{"formula": "amorphous In-Ga-Zn oxide (In:Ga:Zn = 4:1:1)", "case": "O atom (bonded to 2 In and 1 Ga; to 3 In and 1 Ga without the defect; 2.66 Å from the defect) at an O vacancy holding one H (charge -1; as H on metal; the missing O was bonded to 2 In, 1 Ga and 1 Zn; nearest metals Zn at 1.8 Å, In at 1.8 Å, Zn at 2.5 Å, In at 2.7 Å and In at 3.5 Å)", "xc": "DFT (r2SCAN)", "remark": "not checked against measurements; a learned potential made the glass; it may ionize in a larger cell; metals trap two of the electrons, and in HSE06 such forms are almost never as stable as charge +1; without the cell's charged background, about 0.2 eV higher per unit of positive charge; with the core hole its sign may differ", "initial-state O 1s core-level shift (CLS) from the mean O binding energy in the defect-free film [eV]": -0.42, "ΔEB(O 1s, initial state) with respect to the same site in the defect-free cell [eV]": 0.04}
{"formula": "amorphous In-Ga-Zn oxide (In:Ga:Zn = 3:1:2)", "case": "In atom (with a share of the trapped electrons; neighbours O at 2.12, 2.16, 2.25, 2.25 and 2.26 Å; nearest metal In at 2.82 Å; 2.38 Å from the defect) at an O vacancy holding one H (charge -1; as H on metal; the missing O was bonded to 3 In and 1 Zn; nearest metals Zn at 1.7 Å, In at 2.1 Å, In at 2.4 Å, In at 2.5 Å and In at 3.5 Å)", "xc": "LAK on r²SCAN geometries", "remark": "such values missed their lab check, which had only other elements; a learned potential made the glass; it may ionize in a larger cell; metals trap two of the electrons, and in HSE06 such forms are almost never as stable as charge +1", "¹¹⁵In quadrupolar coupling constant C_Q [MHz]": 178, "quadrupolar asymmetry": 0.83}